Computed values

At the GGA-PBEsol level, w-InN ((0001) in-plane biaxial strain of +1.5%) shows a lowest optical-branch frequency at the BZ center (negative for an imaginary mode) of 86.83 1/cm.
According to GFN1-xTB (tight binding), an isolated sheet of ZrS2 (εxx = +4%, other strain components zero, x ∥ shortest lattice vector) has an E(ε) − E(0) of 9.948 meV atom⁻¹ and an in-plane uniaxial stress (+ tensile, − compressive) of 1.876 N/m.
At the LDA level, HgCa2Sb (Fm-3m) ((111) in-plane biaxial strain of +3%) (remark: doubtful) shows an E(ε) − E(0) of 12.21 meV atom⁻¹.
At the GGA-PBE level, ZrSiO4 (F-43m) shows a conduction-band effective mass of 0.67 m_e.